| crystal | symmetry | case | theory | remark | result |
|---|---|---|---|---|---|
| HfZrO4 | Pc | W on Hf's site next to a vacancy of Hf, polar orthorhombic phase, Hf and Zr in alternate (001) planes, charge -1, spin 1/2, about C1 symmetry, nucleus: Hf with 7 O at 2.02 to 2.26 Å, 2.12 Å from the atom with the most spin | PBEsol on HSE06 geometries | this charge is never the stable one | site spin magnetisation (Voronoi-cell integration) -0.011 electrons |
| monoclinic ZrO2 | P2_1/c | complex of the F interstitial and a Nb atom occupying a Zr lattice site, charge -1, spin 1/2, about C1 symmetry, nucleus: Zr with 7 O at 2.06 to 2.24 Å, 3.42 Å from the atom with the most spin | HSE06 | - | site spin magnetisation (Voronoi-cell integration) 0.006 electrons; s-projected spin magnetization within the atom's PAW sphere 0.002 electrons; d-orbital spin population in the atom's PAW sphere 0.004 electrons |
| monoclinic HfO2 | P2_1/c | complex of the H interstitial and an Y atom occupying a Hf lattice site, charge -1, spin 1/2, about C1 symmetry, nucleus: Hf with 7 O at 2.12 to 2.24 Å and 1 H at 2.33 Å, with the most spin | HSE06 | this charge is never the stable one | site spin magnetisation (Voronoi-cell integration) 0.308 electrons; s-projected spin magnetization within the atom's PAW sphere 0.002 electrons; p contribution to the site's PAW-sphere spin magnetisation 0.003 electrons; d-orbital spin population in the atom's PAW sphere 0.271 electrons |
| 4H-SiC | - | complex of a vanadium atom occupying a Si lattice site and a S atom occupying a C lattice site, 4H polytype, charge +1, spin 1, on the quasi-cubic site of C and the quasi-cubic site of Si, about C3v symmetry, nucleus: Si with 4 C at 1.85 to 1.93 Å, 2.71 Å from the atom with the most spin, mean of 3 alike | DD-PBE0 on HSE06 geometries | - | site spin magnetisation (Voronoi-cell integration) 0.019 electrons |
| beta-Si3N4 | P6_3/m | Rh interstitial, charge +2, spin 1/2, about Ci symmetry, nucleus: Si with 4 N at 1.70 to 1.78 Å, 2.81 Å from the atom with the most spin, mean of 2 alike | HSE06 | - | site spin magnetisation (Voronoi-cell integration) 0.000 electrons |
| diamond cubic Si | - | complex of a substitutional Se atom and a substitutional Bi atom, charge 0, spin 1/2, about C3v symmetry, nucleus: Si with 4 Si at 2.36 Å, 4.45 Å from the atom with the most spin, mean of 3 alike | r2SCAN on HSE06 geometries | probably depends on the cell's size | site spin magnetisation (Voronoi-cell integration) 0.001 electrons |
| hexagonal La2O3 | - | complex of a N atom occupying an O lattice site and a N atom occupying an O lattice site, charge -1, spin 1/2, on the O site with 6 La at a mean 2.73 Å and the O site with 4 La at a mean 2.39 Å, about Cs symmetry, nucleus: La with 2 N at 2.34 to 2.78 Å and 5 O at 2.37 to 2.83 Å, 2.78 Å from the atom with the most spin, mean of 2 alike | HSE06 | this charge is never the stable one | site spin magnetisation (Voronoi-cell integration) 0.007 electrons; p contribution to the site's PAW-sphere spin magnetisation 0.003 electrons; atomic f spin population ρ_f (PAW sphere) 0.003 electrons |
| zincblende Si0.5Ge0.5 | - | Co atom occupying a Si lattice site, an ordered alloy, charge 0, spin 1/2, about C3v symmetry, nucleus: Ge with 4 Si at 2.39 to 2.40 Å, 6.05 Å from the atom with the most spin, mean of 3 alike | DD-PBE0 on HSE06 geometries | may be spin-contaminated | site spin magnetisation (Voronoi-cell integration) 0.013 electrons |
| alpha-quartz SiO2 | - | complex of the Cu interstitial and a Zr atom occupying a Si lattice site, charge +2, spin 1/2, about C1 symmetry, nucleus: Si with 4 O at 1.59 to 1.66 Å, 2.82 Å from the atom with the most spin | PBEsol on HSE06 geometries | - | site spin magnetisation (Voronoi-cell integration) 0.001 electrons |
| zincblende GaAs | F-43m | Ti atom occupying a Ga lattice site, charge 0, spin 1/2, about D2d symmetry, nucleus: Ga with 4 As at 2.45 to 2.46 Å, 4.04 Å from the atom with the most spin, mean of 8 alike | DD-PBE0 on HSE06 geometries | - | site spin magnetisation (Voronoi-cell integration) 0.008 electrons |
| α-Al2O3 | R-3c | Cl on O's site next to F on O's site, charge +1, spin 1/2, about C1 symmetry, nucleus: O with 4 Al at 1.87 to 1.99 Å, 3.9 Å from the atom with the most spin | r2SCAN on HSE06 geometries | this charge is never the stable one | site spin magnetisation (Voronoi-cell integration) 0.022 electrons |
| rutile SnO2 | P42/mnm | Ga on Sn's site next to Zn on Sn's site, charge -2, spin 1/2, about Cs symmetry, nucleus: Sn with 6 O at 2.01 to 2.09 Å, 4.74 Å from the atom with the most spin | PBEsol on HSE06 geometries | - | site spin magnetisation (Voronoi-cell integration) -0.001 electrons |
| cubic diamond (C) | - | substitutional Os atom, charge +1, spin 1/2, about D2d symmetry, nucleus: Os with 12 C at 1.83 to 2.59 Å, part of the defect and with the most spin | PBEsol on HSE06 geometries | not a gapped ground state in this method | site spin magnetisation (Voronoi-cell integration) 0.460 electrons |
| bixbyite In2O3 | Ia-3 | Al on In's site next to Mo on In's site, charge +1, spin 1, on the In site with 6 O at a mean 2.18 Å and the In site with 6 O at a mean 2.19 Å, about C1 symmetry, nucleus: Mo with 6 O at 2.01 to 2.17 Å, part of the defect and with the most spin | r2SCAN on HSE06 geometries | - | site spin magnetisation (Voronoi-cell integration) 1.599 electrons |
| wurtzite GaN | P63mc | Ca on Ga's site next to Sn on Ga's site, charge +1, spin 1/2, about C1 symmetry, nucleus: Sn with 4 N at 2.00 to 2.05 Å, part of the defect, 4.9 Å from the atom with the most spin | DD-PBE0 on HSE06 geometries | - | site spin magnetisation (Voronoi-cell integration) 0.000 electrons |
| sinoite (Si2N2O) | - | complex of a P atom occupying a Si lattice site and a B atom occupying a Si lattice site, charge -1, spin 1/2, about C1 symmetry, nucleus: P with 1 O at 1.65 Å and 3 N at 1.68 to 1.74 Å, part of the defect and with the most spin | r2SCAN on HSE06 geometries | this charge is never the stable one | site spin magnetisation (Voronoi-cell integration) 0.412 electrons |
| wurtzite AlN | P63mc | Si on Al's site next to a vacancy of Al, charge -1, spin 1/2, about C1 symmetry, nucleus: Si with 4 N at 1.68 to 1.81 Å, part of the defect, 5.02 Å from the atom with the most spin | PBEsol on HSE06 geometries | - | site spin magnetisation (Voronoi-cell integration) 0.000 electrons |
| zincblende GaP | F-43m | complex of a vacant P site and a Te atom occupying a P lattice site, charge +1, spin 1/2, about C1 symmetry, nucleus: Ga with 2 P at 2.41 to 2.43 Å, 1 Ga at 2.70 Å and 1 Te at 2.89 Å, 3.46 Å from the atom with the most spin | r2SCAN on HSE06 geometries | this charge is never the stable one | site spin magnetisation (Voronoi-cell integration) 0.056 electrons |